Computed values

* Cu2GeSe3 in Cc: r2SCAN pressure coefficient of the band gap dE_g/dP 1.0 meV/GPa, calculated bandgap volume deformation potential αV -0.06 eV, calculated direct-gap volume deformation potential aV -0.16 eV, bulk modulus of elasticity 67.5 GPa